DFT (LDA) gives a neutral tellurium antisite on the palladium site (Te(Pd)) in PtPdTe4 in P2_1/c, no. 14 (24-atom host supercell, chemical potentials taken from the elemental phases) (remark: doubtful: it includes the strain energy of another functional's geometry) an E_form of 2.5 eV. DFT-PBE predicts that silver selenide in Cmcm, no. 63 has a calculated electronic band gap of 0.5 eV. In the lab, Ag2Se (P212121) shows a band gap of 0.08 eV (293 K). DFT-PBEsol gives InGaS3 in R3c, no. 161 a cell parameter a of 6.354 Å, a unit-cell parameter c of 17.01 Å, a mass density of 4.703 g/cc, an average nearest-neighbor distance ⟨d_NN⟩ of 2.416 Å and a shortest interatomic distance of 2.385 Å. r²SCAN+D3(BJ) predicts that a neutral Hf vacancy in HfTiSe4 in P-3m1 (24-atom cell) has a mean outward displacement of first-shell atoms from the defect site of 0.005 Å and a largest host-atom relaxation distance of 0.034 Å. DFT-PBEsol predicts that the PbGeCSi(11-20) surface in R3m, no. 160 (thickness t = 7.6 Å) has a workfunction of 4.3 eV. DFT-PBEsol gives the zirconia(100) surface in Pca2_1, no. 29 (thickness t = 7.9 Å) a surface energy per unit area of 1.4 J m-2. As measured, ZrO2 (phase not stated) has a mean surface energy of 0.6 J/m². vdW-DF2 predicts that the LaY(11-20) surface in P3m1, no. 156 (thickness t = 5.5 Å) has a workfunction of 2.2 eV. DFT (LDA) predicts that the TiAg(100) surface in P4/nmm, no. 129 (thickness t = 4.3 Å) has a workfunction of 4.2 eV. rVV10 gives the (001) surface of orthorhombic MnP in Pnma (11.7 Å film) a workfunction of 5.1 eV. DFT-r2SCAN gives the gallium(III) sulfide(11-20) surface in R-3, no. 148 (thickness t = 6.2 Å) (remark: doubtful: the cells may differ in a second way, such as a distortion that only some of them made, so their differences needn't come from the stated change) a surface energy per unit area of 0.0 J m-2. DFT (LDA) predicts that a (001) film of Mg2Zn (about 10 Å thick ({0001} on the underlying hexagonal axes)) has a density of states N(E) averaged over approximately E_F ± 0.2 eV of 0.347 states/eV per atom. DFT-PBE gives Co5Ni3Ge5Si3 in Pm, no. 6 a formation energy from the elements of -0.3 eV atom⁻¹.